First-principles data

compound, symmetry, case, functional, calculated band gap E_g [eV]
BaAgCuSb2, -, "(100)-cut slab, ≈7-Å-thick layer, indices in the ordered crystal's lattice basis", DFT (r2SCAN), 0.0
Hf3InP, Cmcm, -, DFT (r2SCAN), 0.0
GeBiTe3, P-31m, -, GW (G0W0 from r2SCAN), 0.8
PrAlH6, R-3m, "(11-20) surface, 6.3 Å film", HSE03, 3.1
Ca4Mg2CoRh3, C2, -, PBEsol+DMFT, 0.0
ZnSn2Bi, R3m, "(11-20)-oriented surface, 6.5 Å slab", DFT (r2SCAN), 0.0
Ca2Mg5Y, I4/mmm, "(100) surface, 10.7 Å film", DFT (PBEsol), 0.0
YNb2B6, P6/mmm, "(10-10)-oriented surface, 14.1 Å slab", hybrid DFT (HSE06), 0.0
Co2ZnGe, P4/mmm, "(110)-oriented surface, 10.0 Å slab", hybrid DFT (HSE06), 0.0
TaNb4Se2S2, C2/m, -, hybrid DFT (HSE06), 0.0
Mg4Rh2PtAu, R-3m, "(10-10)-oriented surface, 3.8 Å slab", DFT (r2SCAN), 0.0
OsRuP4, P2/m, "(110) surface, 12.6 Å film", HLE17, 0.0
SrAg2Te2, P-3m1, "(11-20) surface, 6.9 Å film", DFT (PBEsol), 1.3
Li2TeO4, P4122, -, evGW0@PBEsol, 5.3
BaSe2O5, C2/c, -, DFT-LDA, 3.2
AgCu2Zn3, P4/mmm, "(110)-oriented surface, 4.0 Å slab", hybrid DFT (HSE06), 0.0